Calculated properties

* Heusler ScCu2In [Fm-3m]: isotropic Eliashberg theory in r2SCAN superconducting temperature by isotropic Eliashberg theory 0.0 K